Relaxed structures from a DFT study of a Ga vacancy near the interface of HfO2 on GaAs(110)

They can include metastable forms and reference structures, such as a clean host or a free molecule. Learned potentials proposed many of the starting structures, and made any amorphous part.

A periodic cell (As96Ga95H8Hf78O156, charge -2, net moment 1 μB), relaxed in HSE06:
433
Lattice="11.3358 12.0234 0 -11.3358 12.0234 0 -0.0142 0.5917 27.5038" pbc="T T T"
As -4.275 12.129 0.002
As 7.019 12.142 0.051
Ga -3.125 14.288 0.086
Ga 8.186 14.298 0.108
As -10.093 12.125 0.305
As -4.425 16.383 0.285
As 6.887 16.407 0.303
As 1.352 4.043 0.396
Ga -8.512 14.072 0.406
Ga -2.62 10.37 0.481
Ga 8.668 10.351 0.461
As 1.374 16.034 0.453
Ga -2.825 6.157 0.649
As 1.354 8.214 0.639
Ga -8.686 10.151 0.571
As 1.417 11.889 0.569
Ga -2.848 18.198 0.614
Ga 2.54 6.143 0.694
As -3.99 8.318 0.658
As 7.3 8.322 0.651
Ga 2.743 13.981 0.689
As 1.283 20.091 0.724
Ga 2.644 18.056 0.814
As -1.514 2.198 2.178
As 4.135 10.327 2.206
Ga -5.489 12.231 2.193
As -1.507 14.206 2.183
Ga 5.813 12.135 2.258
Ga 0.01 0.239 2.396
Ga -0.005 4.115 2.414
As 4.275 6.244 2.419
Ga 5.574 8.34 2.445
As -7.026 10.259 2.369
As -7.039 14.162 2.393
Ga -5.706 16.241 2.388
Ga 5.679 16.24 2.433
Ga -5.622 8.267 2.507
Ga -0.013 12.25 2.52
As 4.365 14.16 2.49
Ga -0.023 16.122 2.463
As -1.388 18.173 2.547
As 4.328 18.261 2.521
As -1.392 22.289 2.544
As -1.357 6.168 2.562
Ga 0.003 8.216 2.579
As -1.373 10.234 2.566
Ga -0.094 20.242 2.698
Ga 2.903 10.256 4.332
As -4.253 12.206 4.346
Ga -2.824 14.199 4.294
Ga 8.531 14.198 4.29
As 1.469 4.177 4.386
Ga 2.864 6.218 4.431
As 7.054 8.227 4.439
Ga -8.466 10.26 4.398
As 7.094 12.212 4.371
As -9.905 12.255 4.421
Ga -8.417 14.206 4.424
As -4.27 16.191 4.396
As 1.463 16.202 4.418
As 7.097 16.193 4.434
Ga -2.833 6.17 4.498
As -4.222 8.205 4.505
As 1.474 8.238 4.516
Ga -2.834 10.231 4.508
Ga 8.485 10.22 4.499
As 1.448 12.248 4.489
Ga 2.915 14.209 4.474
Ga -2.894 18.209 4.476
Ga 2.856 18.235 4.495
As 1.464 20.255 4.553
As -1.4 2.2 6.333
As -1.416 14.225 6.338
Ga 0.023 0.202 6.446
Ga 0.044 4.192 6.38
As -7.077 10.223 6.426
As 4.25 10.224 6.407
Ga -5.642 12.214 6.369
Ga 5.694 12.202 6.378
Ga -5.653 16.212 6.432
Ga 0.014 16.222 6.397
As -1.417 18.229 6.445
As -1.383 6.199 6.467
As 4.278 6.201 6.452
Ga -5.657 8.218 6.479
Ga 0.04 8.21 6.497
Ga 5.674 8.223 6.453
As -1.384 10.213 6.491
Ga 0.015 12.233 6.484
As -7.062 14.207 6.462
As 4.284 14.207 6.493
Ga 5.694 16.208 6.453
As 4.283 18.221 6.491
Ga 0.015 20.231 6.529
As -1.392 22.236 6.481
Ga 8.525 14.22 8.35
As 1.468 4.203 8.372
Ga -8.494 10.225 8.445
Ga 2.844 10.225 8.431
As -4.218 12.197 8.366
As 7.121 12.201 8.369
Ga -2.824 14.223 8.355
As -4.249 16.22 8.445
As 1.455 16.228 8.381
Ga -2.811 6.203 8.461
Ga 2.88 6.207 8.474
As -4.233 8.217 8.476
As 1.453 8.199 8.499
As 7.095 8.221 8.456
Ga -2.783 10.201 8.503
Ga 8.549 10.201 8.499
As -9.923 12.216 8.486
As 1.413 12.218 8.509
Ga -8.484 14.2 8.464
Ga 2.846 14.204 8.48
As 7.101 16.22 8.458
Ga -2.828 18.227 8.453
Ga 2.872 18.226 8.501
As 1.45 20.22 8.512
As -1.347 2.219 10.328
Ga -5.655 12.201 10.347
Ga 5.681 12.203 10.343
As -1.356 14.24 10.331
Ga 0.077 4.214 10.362
Ga 5.653 8.25 10.443
Ga -5.705 16.214 10.44
Ga 0.066 16.236 10.37
Ga 5.639 16.212 10.449
As -1.403 18.211 10.446
As -1.393 6.188 10.456
As 4.264 6.224 10.509
Ga -5.679 8.246 10.46
Ga 0.068 8.158 10.528
As -7.132 10.229 10.473
As -1.334 10.172 10.514
As 4.202 10.234 10.462
Ga -11.304 12.219 10.546
As -7.093 14.189 10.481
As 4.244 14.193 10.488
As 4.268 18.244 10.525
Ga 0.06 20.178 10.535
As -1.333 22.196 10.509
Ga 0.027 12.22 10.562
As -4.047 12.194 12.209
As 7.296 12.198 12.194
Ga 8.512 14.314 12.249
As 1.535 4.181 12.326
Ga -2.834 14.313 12.251
As 1.529 16.203 12.332
Ga -2.938 6.221 12.366
As 7.03 8.242 12.444
As -4.307 16.226 12.438
As 7.038 16.225 12.446
Ga -2.949 18.247 12.353
As -4.3 8.239 12.46
Ga -2.752 10.131 12.509
Ga 8.579 10.131 12.501
Ga -8.593 10.218 12.504
Ga 2.747 10.223 12.496
Ga 2.982 6.157 12.645
As 1.46 8.127 12.574
As -9.969 12.24 12.649
Ga -8.42 14.161 12.587
Ga 2.913 14.16 12.588
As 1.458 20.146 12.576
As 1.364 12.241 12.659
Ga 2.977 18.175 12.654
Ga -5.644 12.11 13.946
Ga 5.709 12.113 13.936
As -1.306 2.354 14.199
Ga 0.01 4.514 14.156
As -1.315 14.373 14.2
Ga -0.008 16.53 14.154
As -1.658 6.246 14.417
Ga -0.15 8.204 14.435
As -7.162 10.24 14.411
As 4.183 10.245 14.397
As -1.667 18.273 14.402
Ga -0.153 20.22 14.432
Ga -5.684 8.247 14.512
Ga 5.653 8.246 14.501
Ga -5.64 16.192 14.535
Ga 5.701 16.181 14.54
Ga 11.124 12.242 14.646
As -6.984 14.09 14.566
As 4.359 14.083 14.555
As 4.298 6.191 14.741
As -1.536 10.201 14.687
Ga -0.211 12.241 14.66
As 4.302 18.206 14.748
As -1.536 22.226 14.681
H 8.983 14.446 15.29
H -2.365 14.453 15.287
O 1.183 5.088 15.42
O 1.151 17.083 15.438
O -4.853 11.698 15.614
O 6.536 11.706 15.579
H -4.725 8.463 15.729
H 6.628 8.459 15.704
O 7.016 16.137 15.97
O -4.323 16.158 15.962
O 0.402 8.035 16.325
O 0.396 20.037 16.315
O 0.076 0.732 16.522
O 0.084 12.763 16.527
Hf -6.961 11.942 16.64
Hf 4.345 11.943 16.614
Hf -3.02 17.661 16.742
Hf -3.01 5.604 16.75
Hf 1.57 6.266 16.846
Hf 1.569 18.274 16.843
O -2.672 7.887 17.225
O -2.691 19.938 17.215
O -2.29 3.8 17.321
O -2.28 15.861 17.306
Hf -1.098 21.107 17.337
O -4.808 6.292 17.429
Hf -1.099 9.061 17.362
Hf -4.092 11.633 17.402
Hf 7.198 11.588 17.391
O 3.062 13.245 17.445
O -4.814 18.327 17.439
O -8.577 10.766 17.485
O 2.729 10.785 17.505
O -8.262 13.225 17.477
O -5.482 13.225 17.491
O 5.841 13.21 17.454
O 3.235 7.487 17.638
Hf -4.419 14.902 17.63
Hf 6.915 14.877 17.639
O 3.236 19.509 17.629
Hf -0.961 2.315 17.689
O 2.881 4.923 17.728
O 5.358 10.506 17.693
O 8.512 13.324 17.741
O -2.811 13.355 17.674
Hf -0.947 14.381 17.662
O 2.892 16.933 17.718
O -5.952 10.523 17.783
O -2.352 10.663 17.809
O 8.956 10.659 17.866
O -6.255 15.81 17.863
O 5.086 15.793 17.862
O 0.21 5.546 18.033
Hf 4.635 5.944 18.041
Hf 4.633 17.953 18.018
Hf -10.048 12.185 18.073
Hf 1.303 12.23 18.091
O 0.239 17.58 18.07
O 1.064 2.447 18.232
O 1.069 14.524 18.202
Hf -8.141 15.048 18.404
Hf 3.21 15.03 18.425
Hf -7.622 9.296 18.479
Hf 3.705 9.307 18.505
O 0.128 22.411 18.607
O -2.63 5.948 18.746
O 0.035 10.45 18.718
O -2.619 17.999 18.729
Hf -3.929 7.559 18.934
Hf -3.928 19.618 18.937
O -0.691 7.947 19.073
O 10.793 12.924 19.147
O -0.519 12.981 19.139
O -0.718 19.982 19.052
O -6.066 7.745 19.228
O 5.275 7.746 19.218
O -4.045 11.784 19.503
O 7.165 11.818 19.504
Hf -0.79 5.933 19.648
Hf -1.966 11.677 19.607
Hf 9.239 11.74 19.646
Hf -0.805 17.979 19.648
O -0.93 3.447 19.685
O -4.182 15.238 19.662
O 7.145 15.247 19.672
O -0.927 15.496 19.671
O 2.159 9.086 19.867
O -3.657 9.267 19.866
O 7.646 9.289 19.923
O 2.17 21.099 19.86
O -9.413 12.687 20.005
O 1.957 12.811 19.978
O -6.412 17.251 20
O 4.91 17.251 19.974
O 2.239 3.734 20.066
O -6.998 14.173 20.052
O 4.339 14.154 20.072
O 2.237 15.795 20.067
O -7.114 10.349 20.216
O 4.283 10.344 20.187
Hf 0.188 9.15 20.409
Hf 0.173 21.199 20.357
Hf 0.702 2.395 20.47
Hf 0.714 14.46 20.454
Hf -5.047 10.477 20.651
Hf 6.288 10.52 20.75
O -4.107 6.82 20.832
O -4.094 18.807 20.795
Hf -2.576 3.408 20.948
Hf -2.564 15.41 20.93
O 0.65 6.346 21.034
O -2.368 13.271 20.977
O 8.907 13.31 20.981
Hf -5.815 15.49 20.986
Hf 5.507 15.454 20.976
O 0.661 18.413 21.045
O -1.188 22.629 21.041
O -1.201 10.595 21.115
O -1.949 5.294 21.225
O -1.939 17.303 21.22
Hf 5.251 6.838 21.265
Hf -7.847 12.63 21.254
Hf 5.244 18.799 21.27
O 3.286 7.022 21.383
Hf 3.404 12.57 21.405
O 3.28 19.098 21.448
Hf 2.272 5.176 21.552
O -5.914 12.099 21.609
Hf 2.25 17.202 21.567
O -1.305 8.034 21.697
Hf -8.207 9.167 21.737
O -1.259 20.087 21.662
Hf 3.128 9.218 21.805
O -6.051 8.814 21.88
O 5.324 8.839 21.886
O 5.277 11.941 21.919
O 0.095 1.3 22.114
O 0.871 3.692 22.114
O 0.192 13.332 22.12
O 0.908 15.727 22.148
O -4.117 16.322 22.111
O 7.201 16.361 22.128
O 1.137 8.816 22.235
O 4.103 16.352 22.234
O 1.147 20.951 22.22
O 2.648 11.035 22.291
O 7.665 10.993 22.29
O -7.239 16.275 22.267
O -3.823 10.824 22.354
Hf -3.177 6.261 22.589
O -8.277 11.063 22.565
O -8.467 13.885 22.596
Hf -3.181 18.282 22.568
O 2.881 13.933 22.72
O -5.411 14.322 22.72
O 5.863 14.359 22.731
Hf -2.152 21.611 22.714
Hf -2.137 9.553 22.764
O -2.061 2.989 22.879
Hf -1.644 12.931 22.871
Hf 9.584 12.905 22.895
O -2.016 15.009 22.858
Hf 0.182 7.225 23.091
Hf 0.188 19.289 23.052
O -5.476 6.516 23.194
O -5.432 18.48 23.164
O -3.584 20.267 23.231
O -3.606 8.259 23.346
O 1.777 5.889 23.363
Hf -5.083 12.266 23.401
O 1.767 17.931 23.388
O -1.39 6.04 23.621
O -1.349 18.082 23.605
Hf 6.18 12.177 23.671
Hf 0.891 2.462 23.765
O -1.303 11.145 23.803
Hf 0.969 14.455 23.799
O -1.286 23.161 23.793
Hf -5.539 8.661 23.909
O 3.648 8.694 23.864
O -7.815 8.834 23.948
Hf 5.796 8.622 23.959
O -3.421 13.144 24.034
Hf -7.147 15.06 23.984
Hf 4.226 15.12 23.951
Hf -3.755 15.184 23.994
Hf 7.544 15.209 24.008
O 7.851 13.181 24.089
O -1.1 8.599 24.206
O -1.097 20.624 24.174
O -5.814 10.608 24.31
O -3.556 5.327 24.492
O 6.13 10.446 24.535
O -6.756 12.974 24.486
O -3.508 17.308 24.462
O -0.664 1.443 24.632
Hf -7.938 11.392 24.553
O -0.612 13.457 24.625
O -9.635 12.439 24.683
O 4.63 13.063 24.72
O 2.393 3.257 24.825
O 4.007 5.047 24.832
O 3.995 17.108 24.766
O 0.159 4.241 24.887
O 1.714 12.549 24.881
O 0.195 16.255 24.914
O 2.459 15.24 24.954
O -5.421 15.533 25.014
O 5.894 15.597 25.054
O 0.831 7.254 25.153
Hf -5.5 17.678 25.187
Hf 5.813 17.734 25.205
O 0.874 19.305 25.175
Hf 2.044 5.364 25.286
O 0.926 9.882 25.274
Hf 2.034 17.3 25.292
O 0.945 21.888 25.343
Hf -1.539 5.079 25.379
Hf -0.074 11.613 25.39
Hf -1.534 17.111 25.353
Hf -0.048 23.701 25.39
O -5.655 7.648 25.57
O 5.812 7.559 25.595
Hf 2.624 8.816 25.61
Hf 2.538 20.574 25.669
O -2.558 3.38 25.802
O -2.515 15.388 25.787
Hf 3.281 12.345 26.018
Hf -0.558 8.505 26.124
O 3.59 10.462 26.126
Hf -0.619 20.6 26.07
O 3.077 6.94 26.339
O -7.935 10.321 26.312
O 3.097 18.803 26.437
O -1.626 6.759 26.584
O -1.316 10.432 26.612
O -1.605 18.794 26.556
O -1.34 22.452 26.599
H -7.453 14.582 26.767
H 6.447 8.88 26.92
H -4.907 8.862 26.968
H 3.809 14.153 26.967

A periodic cell (As96Ga95H8Hf78O156, charge -3), relaxed in HSE06:
433
Lattice="11.3358 12.0234 0 -11.3358 12.0234 0 -0.0142 0.5917 27.5038" pbc="T T T"
As -4.273 12.131 0.007
As 7.023 12.136 0.055
Ga -3.101 14.281 0.108
Ga 8.181 14.291 0.111
As -10.088 12.137 0.304
As 1.137 12.076 0.326
As -4.414 16.375 0.29
As 6.885 16.404 0.306
As 1.375 4.054 0.406
Ga -8.504 14.079 0.409
As 1.336 16.101 0.445
Ga -2.623 10.368 0.486
Ga 8.669 10.351 0.463
As 1.353 8.212 0.642
Ga -8.683 10.166 0.571
Ga 2.634 14.001 0.614
Ga -2.845 18.199 0.617
Ga -2.828 6.159 0.651
Ga 2.56 6.159 0.704
As -3.999 8.316 0.666
As 7.315 8.318 0.672
As 1.282 20.119 0.722
Ga 2.633 18.086 0.814
As 4.143 10.244 2.115
As -1.51 2.198 2.179
Ga -5.483 12.227 2.197
As -1.508 14.186 2.204
Ga 5.776 12.066 2.261
Ga 0.012 0.238 2.395
Ga -0.001 4.113 2.412
As 4.304 6.255 2.426
As -7.023 10.254 2.371
As 4.302 14.114 2.43
As -7.03 14.158 2.397
Ga -5.703 16.244 2.393
Ga 5.636 16.193 2.414
Ga -5.626 8.254 2.511
Ga 5.617 8.363 2.502
Ga 0.015 12.219 2.453
Ga -0.04 16.113 2.468
As 4.323 18.248 2.518
As -1.389 22.288 2.547
As -1.355 6.163 2.561
Ga 0.008 8.212 2.582
As -1.373 10.224 2.566
As -1.388 18.171 2.554
Ga -0.095 20.239 2.701
Ga 2.966 10.238 4.265
Ga -2.823 14.203 4.297
Ga 8.529 14.192 4.288
As 1.475 4.175 4.385
Ga 2.873 6.216 4.422
Ga -8.465 10.255 4.397
As -4.248 12.203 4.351
As 1.464 12.215 4.44
As 7.092 12.216 4.358
As -9.901 12.252 4.422
Ga -8.413 14.204 4.422
Ga 2.91 14.187 4.447
As -4.267 16.19 4.405
As 1.463 16.188 4.413
As 7.078 16.178 4.414
Ga -2.844 6.155 4.486
As -4.221 8.199 4.505
As 1.492 8.239 4.51
As 7.091 8.212 4.473
Ga -2.83 10.225 4.504
Ga 8.488 10.227 4.504
Ga -2.877 18.2 4.493
Ga 2.853 18.222 4.491
As 1.468 20.248 4.554
As -1.396 2.199 6.331
As -1.404 14.211 6.335
Ga 0.027 0.201 6.448
Ga 0.048 4.188 6.377
As -7.075 10.217 6.427
As 4.254 10.216 6.391
Ga -5.639 12.209 6.367
Ga 0.036 12.217 6.442
Ga 5.701 12.191 6.368
Ga -5.65 16.213 6.434
Ga 0.025 16.208 6.397
Ga 5.692 16.194 6.442
As -1.385 6.192 6.456
As 4.282 6.201 6.453
Ga -5.655 8.21 6.477
Ga 0.049 8.202 6.481
Ga 5.683 8.223 6.462
As -1.377 10.204 6.485
As -7.057 14.204 6.463
As 4.282 14.194 6.473
As -1.4 18.215 6.457
As 4.285 18.212 6.487
Ga 0.019 20.227 6.53
As -1.384 22.236 6.485
Ga -2.812 14.215 8.35
Ga 8.529 14.214 8.347
As 1.473 4.202 8.372
Ga -8.49 10.221 8.445
Ga 2.854 10.219 8.414
As -4.213 12.192 8.365
As 7.125 12.196 8.365
As -4.24 16.212 8.445
As 1.465 16.218 8.382
As 7.103 16.214 8.45
Ga -2.807 6.196 8.453
Ga 2.885 6.205 8.47
As -4.229 8.212 8.473
As 1.455 8.194 8.493
As 7.104 8.215 8.466
Ga -2.776 10.196 8.495
Ga 8.555 10.198 8.499
As -9.917 12.214 8.489
As 1.417 12.21 8.489
Ga -8.479 14.199 8.463
Ga 2.855 14.193 8.466
Ga -2.82 18.221 8.456
Ga 2.877 18.219 8.498
As 1.456 20.215 8.513
As -1.343 2.215 10.328
Ga -5.649 12.198 10.346
Ga 5.687 12.197 10.338
As -1.351 14.235 10.331
Ga 0.081 4.211 10.36
Ga 5.66 8.246 10.447
Ga -5.697 16.211 10.438
Ga 0.073 16.23 10.37
Ga 5.644 16.206 10.443
As -1.39 6.185 10.452
As 4.27 6.221 10.509
Ga -5.673 8.242 10.457
Ga 0.074 8.154 10.523
As -7.127 10.226 10.474
As -1.329 10.169 10.509
As 4.205 10.229 10.455
Ga -11.299 12.216 10.547
Ga 0.036 12.215 10.546
As -7.087 14.186 10.482
As 4.249 14.187 10.481
As -1.395 18.205 10.451
As 4.273 18.24 10.524
Ga 0.066 20.173 10.536
As -1.327 22.192 10.511
As -4.043 12.192 12.21
As 7.3 12.194 12.193
Ga 8.516 14.31 12.248
As 1.538 4.18 12.327
Ga -2.829 14.311 12.25
As 1.535 16.199 12.333
Ga -2.933 6.218 12.363
As 7.035 8.24 12.45
As -4.303 16.224 12.439
As 7.042 16.222 12.442
Ga -2.943 18.244 12.356
As -4.294 8.238 12.458
Ga -2.745 10.13 12.505
Ga 8.585 10.129 12.502
Ga -8.587 10.215 12.505
Ga 2.753 10.221 12.489
Ga 2.986 6.155 12.642
As 1.464 8.125 12.572
Ga -8.415 14.159 12.586
Ga 2.92 14.154 12.581
As 1.463 20.143 12.578
As -9.964 12.238 12.652
As 1.368 12.238 12.651
Ga 2.984 18.171 12.653
Ga -5.64 12.109 13.947
Ga 5.716 12.11 13.937
As -1.303 2.353 14.2
Ga 0.014 4.513 14.158
As -1.309 14.373 14.199
Ga -0.001 16.531 14.154
As -1.655 6.245 14.417
Ga -0.146 8.204 14.436
As -7.157 10.238 14.413
As 4.185 10.244 14.395
As -1.664 18.271 14.406
Ga -0.15 20.218 14.435
Ga -5.678 8.244 14.51
Ga 5.654 8.245 14.503
Ga -5.638 16.192 14.536
Ga 5.707 16.177 14.538
Ga 11.129 12.242 14.648
As -6.981 14.088 14.566
As 4.364 14.08 14.551
As 4.299 6.189 14.741
As -1.532 10.201 14.685
Ga -0.205 12.241 14.656
As 4.309 18.203 14.747
As -1.531 22.225 14.684
H 8.989 14.444 15.293
H -2.355 14.453 15.29
O 1.183 5.088 15.425
O 1.157 17.087 15.437
O -4.848 11.701 15.615
O 6.547 11.704 15.578
H -4.721 8.46 15.729
H 6.623 8.456 15.711
O 7.019 16.134 15.97
O -4.324 16.161 15.964
O 0.402 8.038 16.327
O 0.395 20.036 16.318
O 0.074 0.731 16.525
O 0.085 12.764 16.523
Hf -6.963 11.944 16.642
Hf 4.343 11.943 16.611
Hf -3.022 17.667 16.747
Hf -3.009 5.603 16.752
Hf 1.567 18.275 16.848
Hf 1.568 6.269 16.851
O -2.67 7.889 17.226
O -2.694 19.94 17.219
O -2.291 3.798 17.324
O -2.28 15.866 17.306
Hf -1.099 21.11 17.34
O -4.808 6.29 17.425
Hf -1.099 9.064 17.367
Hf -4.091 11.635 17.404
Hf 7.194 11.585 17.395
O 3.059 13.248 17.436
O -4.817 18.329 17.444
O -8.576 10.767 17.484
O 2.73 10.786 17.506
O -8.265 13.227 17.478
O -5.485 13.227 17.492
O 5.838 13.209 17.451
O 3.233 7.49 17.64
Hf -4.423 14.905 17.632
Hf 6.913 14.876 17.642
O 3.234 19.508 17.626
Hf -0.965 2.312 17.699
O 2.876 4.927 17.736
O 5.355 10.505 17.686
O 8.506 13.323 17.749
O -2.814 13.36 17.673
Hf -0.947 14.387 17.661
O 2.891 16.933 17.72
O -5.953 10.524 17.781
O -2.349 10.669 17.807
O 8.954 10.66 17.875
O -6.261 15.811 17.86
O 5.083 15.793 17.857
O 0.205 5.551 18.035
Hf 4.632 5.946 18.046
Hf 4.633 17.952 18.017
Hf -10.051 12.181 18.077
Hf 1.302 12.231 18.089
O 0.234 17.58 18.069
O 1.059 2.444 18.237
O 1.067 14.53 18.195
Hf -8.146 15.049 18.409
Hf 3.21 15.029 18.425
Hf -7.622 9.294 18.479
Hf 3.706 9.31 18.512
O 0.137 22.404 18.598
O -2.632 5.949 18.746
O 0.036 10.454 18.721
O -2.623 18.001 18.734
Hf -3.933 7.559 18.933
Hf -3.932 19.622 18.944
O -0.69 7.954 19.077
O -0.519 12.985 19.134
O -0.722 19.981 19.053
O -6.069 7.743 19.223
O 5.273 7.749 19.221
O 10.787 12.915 19.151
O -4.047 11.786 19.502
O 7.15 11.818 19.508
Hf -1.968 11.684 19.61
O -0.935 3.443 19.688
Hf -0.792 5.942 19.652
Hf 9.225 11.742 19.659
O -4.188 15.242 19.661
O 7.141 15.25 19.674
O -0.93 15.501 19.669
Hf -0.808 17.979 19.652
O 2.161 9.089 19.87
O -3.661 9.27 19.854
O 7.645 9.293 19.932
O 2.171 21.097 19.858
O -9.417 12.685 20.008
O 1.964 12.821 19.968
O -6.412 17.253 20
O 4.914 17.25 19.971
O 2.234 3.733 20.071
O -7.002 14.177 20.05
O 4.346 14.152 20.069
O 2.241 15.798 20.066
O -7.114 10.345 20.213
O 4.29 10.354 20.188
Hf 0.188 9.158 20.418
Hf 0.714 14.464 20.45
Hf 0.174 21.196 20.356
Hf 0.697 2.393 20.479
Hf -5.049 10.476 20.651
O -4.11 6.825 20.832
Hf 6.292 10.524 20.772
O -4.097 18.809 20.799
Hf -2.568 15.412 20.93
Hf -2.58 3.413 20.951
O 0.65 6.348 21.032
O -2.374 13.274 20.969
O 8.9 13.315 20.982
Hf -5.816 15.492 20.991
Hf 5.504 15.455 20.985
O 0.66 18.415 21.043
O -1.182 22.627 21.036
O -1.202 10.606 21.121
O -1.953 5.299 21.224
O -1.941 17.306 21.223
Hf 5.249 6.836 21.274
Hf -7.851 12.637 21.257
Hf 5.241 18.794 21.275
O 3.284 7.024 21.383
Hf 3.408 12.57 21.401
O 3.279 19.099 21.443
Hf 2.266 5.178 21.555
O -5.919 12.101 21.603
Hf 2.248 17.203 21.569
O -1.3 8.046 21.696
Hf -8.206 9.168 21.737
O -1.258 20.088 21.662
Hf 3.128 9.22 21.812
O -6.052 8.812 21.878
O 5.324 8.838 21.89
O 5.271 11.931 21.952
O 0.082 1.304 22.12
O 0.861 3.696 22.116
O 0.189 13.332 22.101
O 0.905 15.73 22.142
O -4.122 16.326 22.111
O 7.197 16.365 22.13
O 1.14 8.815 22.238
O 4.104 16.361 22.236
O 1.147 20.951 22.218
O 2.631 11.039 22.27
O 7.688 11.01 22.286
O -7.241 16.283 22.268
O -3.835 10.822 22.35
Hf -3.182 6.267 22.593
O -8.281 11.066 22.562
O -8.475 13.893 22.591
Hf -3.183 18.284 22.576
O 2.887 13.94 22.707
O -5.42 14.325 22.716
O 5.855 14.36 22.737
Hf -2.151 21.613 22.714
Hf -2.136 9.565 22.776
O -2.067 2.99 22.881
Hf -1.643 12.923 22.867
Hf 9.568 12.903 22.902
O -2.025 15.009 22.85
Hf 0.178 7.23 23.098
Hf 0.186 19.291 23.056
O -5.479 6.519 23.196
O -5.434 18.482 23.17
O -3.587 20.272 23.227
O -3.607 8.262 23.347
O 1.773 5.888 23.364
Hf -5.089 12.269 23.397
O 1.766 17.935 23.389
O -1.395 6.04 23.618
O -1.352 18.086 23.61
Hf 6.154 12.192 23.712
Hf 0.878 2.472 23.772
O -1.343 11.155 23.823
Hf 0.969 14.45 23.788
O -1.283 23.162 23.793
Hf -5.54 8.665 23.909
O 3.646 8.701 23.866
O -7.815 8.834 23.944
Hf 5.79 8.619 23.969
O -3.428 13.146 24.028
Hf -7.152 15.067 23.986
Hf 4.221 15.117 23.961
Hf -3.75 15.184 24.001
Hf 7.544 15.216 24.016
O 7.841 13.187 24.097
O -1.098 8.595 24.202
O -1.096 20.627 24.175
O -5.821 10.612 24.307
O -3.563 5.336 24.495
O 6.144 10.443 24.534
O -6.763 12.978 24.482
O -3.508 17.31 24.466
O -0.675 1.446 24.636
Hf -7.946 11.397 24.552
O -0.623 13.477 24.593
O -9.639 12.451 24.68
O 4.607 13.072 24.744
O 2.387 3.265 24.822
O 4.008 5.051 24.841
O 1.707 12.532 24.815
O 3.991 17.107 24.774
O 0.153 4.249 24.898
O 2.45 15.24 24.95
O 0.194 16.26 24.905
O -5.423 15.532 25.011
O 0.835 7.264 25.148
O 5.892 15.6 25.057
Hf -5.496 17.675 25.201
Hf 5.807 17.737 25.214
O 0.876 19.313 25.174
Hf 2.043 5.378 25.294
O 0.903 9.9 25.299
Hf 2.026 17.302 25.296
O 0.948 21.897 25.335
Hf -1.546 5.091 25.383
Hf -0.078 11.671 25.438
Hf -1.53 17.11 25.362
Hf -0.049 23.704 25.392
O 5.825 7.557 25.602
O -5.655 7.653 25.569
Hf 2.601 8.828 25.613
Hf 2.539 20.58 25.668
O -2.561 3.388 25.801
O -2.515 15.388 25.788
Hf 3.22 12.339 26.035
Hf -0.565 8.535 26.129
O 3.583 10.465 26.113
Hf -0.619 20.604 26.072
O 3.079 6.951 26.338
O -7.933 10.328 26.31
O 3.103 18.813 26.434
O -1.632 6.768 26.584
O -1.347 10.417 26.613
O -1.602 18.801 26.556
O -1.333 22.458 26.598
H -7.449 14.587 26.765
H -4.919 8.853 26.98
H 6.434 8.88 26.96
H 3.767 14.14 26.962
